DFT results

## H-covered Si₀.₅Ge₀.₅(100)-(2×1) in which both atoms of every dimer carry one H each, reaction BuSH → SBu* + H* (by S-H scission, opening one of the surface's Si-Ge bonds; BuSH = butanethiol), lateral cell area: 1.22 nm²
HSE06-D3(BJ)//r²SCAN+rVV10 results
remark: not checked against measurements; one random arrangement of the alloy
final-state energy with products adsorbed, relative to reactants at infinite separation: -0.80 eV